DFT results

formula & symmetry & case & theory & distance between the film's outermost nuclei other than H [Å] & shortest distance between two atoms other than H [Å] \\
\hline
Si(1 1 1) & - & film thickness: 6.3 Å, termination: H & DFT-PBEsol & 3.869 & 2.348 \\
trigonal ordered Sn$_{0.5}$Ge$_{0.5}$(10$\bar{1}$0) & No. 164 & film thickness: 11.3 Å, termination: H & DFT-PBE & 9.182 & 2.510 \\
gray tin (Sn) & - & (0 0 1) slab, film thickness: 16.4 Å, termination: H & DFT-PBEsol & 14.57 & 2.808 \\
hexagonal-diamond Ge & P63/mmc & (0001) surface, 10.1 Å film, hydrogen-capped & DFT-PBE & 7.428 & 2.476 \\